{"formula": "AsHS2", "sg": "Pna21", "case": "gap: G0W0", "xc": "the Bethe-Salpeter equation (on r2SCAN's bands, from G0W0's gap)", "calculated photon energy of the first bright exciton (counted from G0W0's gap) [eV]": 3.49}
{"formula": "B2 MnNi", "xc": "DFT-r2SCAN", "bulk modulus [GPa]": 152}
{"formula": "LaCu2Si2", "sg": "I4/mmm", "xc": "DFT-r2SCAN", "density [g/cm³]": 6.29, "energy above competing phases [meV/atom]": -60, "cohesive energy [eV/atom]": 4.83, "states at Fermi level [per eV per atom]": 0.28}
{"formula": "Sc7Al3", "sg": "Immm", "case": "(013)-oriented surface", "xc": "DFT-PBEsol", "work function [eV]": 3.12}
{"formula": "ZrCuSn2", "sg": "P4/nmm", "xc": "the Boltzmann equation for a metal (r2SCAN, scaled by Ziman's formula, with PBEsol's spin-orbit correction)", "phonon-limited resistivity at 77 K by Ziman's formula in r2SCAN, with any correction for spin-orbit coupling [μΩ cm]": 5.90}
{"formula": "Nd2O2(O2)", "sg": "C2/m", "xc": "DFT-r2SCAN", "formation energy [eV per atom]": -3.09}
{"formula": "LuTiO3", "sg": "Pnma", "xc": "r2SCAN+U", "free path beyond which half of the heat is carried at 300 K by the Boltzmann equation in r2SCAN+U [nm]": 31.9, "share of the heat-carrying phonons' scattering that is by four-phonon collisions at 300 K by the Boltzmann equation in r2SCAN+U [%]": 9.0, "share of the lattice thermal conductivity in r2SCAN+U at 300 K that is left in grains of 50 nm [%]": 62.8}
{"formula": "La10Si8O3", "sg": "P6/mmm", "xc": "r2SCAN, for the best-conducting or the mean polarisation", "remark": "above a zero of ε1 at 0.84 eV that is too damped to count", "energy of the lowest plasmon for the best-conducting or the mean polarisation [eV]": 13.35}
{"formula": "SrCu2O3", "sg": "Cmmm", "xc": "r2SCAN+U with independent particles and r2SCAN+U's gap, where absorption reaches 1 per μm", "remark": "by direct transitions alone, 0.44 eV above the indirect gap", "photon energy at which absorption reaches 1 per μm [eV]": 1.97}
{"formula": "Cd4ZnO5", "sg": "I-4", "xc": "DFT-r2SCAN", "density [g/cm³]": 6.47, "energy above competing phases [meV/atom]": 81, "cohesive energy [eV/atom]": 3.25}
{"formula": "KCu2VSe4", "sg": "Ama2", "xc": "an optimally tuned hybrid (PBE-based)", "tuned share of exact exchange at short range [%]": 25.1, "spread of the Wannier function that it's tuned on [Å²]": 2.54}
{"formula": "Sr2CaSn5", "sg": "Cmcm", "xc": "isotropic Eliashberg theory in r2SCAN", "superconducting temperature by isotropic Eliashberg theory in r2SCAN [K]": 0.6}
{"formula": "CaLaFeTaO6", "sg": "Pc", "xc": "r2SCAN+U", "shear modulus [GPa]": 60, "Young's modulus [GPa]": 160}
{"formula": "manganese orthotitanate", "sg": "Pnma", "xc": "r2SCAN+U", "free path beyond which half of the heat is carried at 300 K by the Boltzmann equation in r2SCAN+U [nm]": 9.5, "share of the heat-carrying phonons' scattering that is by four-phonon collisions at 300 K by the Boltzmann equation in r2SCAN+U [%]": 16.9, "share of the lattice thermal conductivity in r2SCAN+U at 300 K that is left in grains of 50 nm [%]": 81.8}
{"formula": "GeVO4", "sg": "I41md", "xc": "r2SCAN+U", "remark": "without scattering by spins", "lattice thermal conductivity along a at 300 K by the Boltzmann equation in r2SCAN+U [W/(m K)]": 17.19, "lattice thermal conductivity along b at 300 K by the Boltzmann equation in r2SCAN+U [W/(m K)]": 17.19, "lattice thermal conductivity along c at 300 K by the Boltzmann equation in r2SCAN+U [W/(m K)]": 22.06, "lattice thermal conductivity in its best direction at 300 K by the Boltzmann equation in r2SCAN+U [W/(m K)]": 22.06, "mean lattice thermal conductivity with one isotope of each element at 300 K by the Boltzmann equation in r2SCAN+U [W/(m K)]": 19.06}
{"formula": "HgPb4", "sg": "R-3m", "xc": "DFT-r2SCAN", "phonon-limited resistivity at 300 K [μΩ cm]": 38.8}